Simulation summary

- Ga2Si2O7 (space group C2/m): r2SCAN meta-GGA formation energy -2.53 eV/atom
- orthorhombic Te₂SeO₇ (space group Pmn2₁): G0W0 from r²SCAN, before the exciton calculated band gap by G0W0, before the exciton 5.20 eV
- LaRhPdGe2 (space group I-4m2): r2SCAN meta-GGA formation energy -0.88 eV/atom
- FeGeSi30 (space group P1), interstitial Cu: r²SCAN, against HSE06's band edges defect's donor level, below the conduction-band bottom 0.39 eV, defect's deepest level, from the nearer band edge 0.39 eV
- Hf3Zr5N2 (space group Ibam): r2SCAN meta-GGA calculated band gap 0.00 eV
- Ag2BeSiTe4 (space group I-42m): HSE06+D3 formation energy -0.11 eV/atom
- tetragonal Ga₂SiSe (space group I-42d): the study of doping limits (r²SCAN, against HSE06's band edges) n-type doping limit below the conduction-band bottom 0.487 eV, p-type doping limit above the valence-band top 0.33 eV
- monoclinic LaAu₂In₃ (201) surface (space group C2/m): r2SCAN meta-GGA surface energy 0.86 J/m2
- K2NiF4-type Sr₂RuO₄: DFT (PBEsol) formation energy -2.19 eV/atom
- SrZnB2O5 (space group C2): HSE06 hybrid DFT formation energy -2.51 eV/atom
- cubic ordered Mg₀.₇₅Cd₀.₂₅Se (space group P-43m): HSE06 hybrid DFT formation energy -1.25 eV/atom
- hexagonal Nb₅Rh₃ (space group P6₃/mcm): r2SCAN meta-GGA volume 16.9 Å³/atom
- tetragonal Ti₅Mn₄In (space group P4/mmm): r2SCAN meta-GGA volume 14.7 Å³/atom
- BaPb3O4 (space group P-3m1), (0001) surface: r2SCAN meta-GGA (remark: on (0001), nearest to Ba and O) barrier to splitting gaseous H2 in r2SCAN 0.927 eV
- cubic (NH₄)₂TiCl₆ (space group Fm-3m): r²SCAN+rVV10 density 2.13 g/cm³, energy above competing phases -30 meV/atom, cohesive energy 3.49 eV/atom
- tetragonal TbNb₂Al₄ (space group I4/mmm): r2SCAN meta-GGA bulk modulus 120 GPa
- monoclinic CrP₂O₇ (012) surface (space group P2₁): r²SCAN+U+rVV10 (remark: may be polar) surface energy 1.01 J/m2
- tetragonal Ba₅Y₈Mn₄O₂₁ (space group I4/m), gap: HSE06, wavelength: 589, thickness: 500: r²SCAN+U with independent particles and HSE06's gap, at 589 nm refractive index at 589 nm, if that lies below the direct gap 2.04, birefringence at 589 nm, if that lies below the direct gap 0.029
- orthorhombic Y₂MgCo₂ (space group Immm): r2SCAN meta-GGA mean energy of a set of vacancies 1.81 eV
- tetragonal YRhIn₅ (space group P4/mmm): r2SCAN meta-GGA magnetic moment 0.00 μB/atom
- orthorhombic CuPdAsSe₂ (space group Cmc2₁): HSE06 hybrid DFT calculated band gap 0.00 eV
- monoclinic TbTaO₄ (010) surface (space group C2/c): r2SCAN meta-GGA surface energy 0.83 J/m2
- tetragonal ZrNb₇Ga₂₄ (space group P4/mmm): r2SCAN meta-GGA bulk modulus 133 GPa
- tetragonal RhO₂ (space group P4₂/mnm), neutral O vacancy defect, oxygen chemical potential at its upper limit: r2SCAN meta-GGA formation energy 3.15 eV
- hexagonal PrAuPb (space group P6₃/mmc): r2SCAN meta-GGA (remark: 4f levels left out) calculated band gap 0.00 eV
- trigonal SnSb₄Se₇ (space group P-3m1): HSE06+D3 calculated band gap 0.06 eV
- tetragonal YIr₂Si₂ (105) surface (space group I4/mmm): DFT (PBEsol) surface energy 2.01 J/m2
- orthorhombic GaAsSe₃ (space group Cmc2₁): rev-vdW-DF2 volume 24.8 Å³/atom
- hexagonal NaBC (space group P6₃/mmc): r2SCAN meta-GGA bulk modulus 144 GPa
- rock-salt NbC (100) surface (space group Fm-3m): PET-MAD adsorption energy of whole H2O by a learned potential, which relaxed the structures -0.49 eV
- hexagonal V₅GaC₂ (space group P6₃/mmc): r²SCAN, with faces that a learned potential relaxed and DFT didn't formation energy of a 5 nm particle, from slabs that a learned potential relaxed and DFT didn't -0.182 eV per atom
- monoclinic SmGaTe₂ (space group P2₁/m): HSE06+D3 formation energy -1.22 eV/atom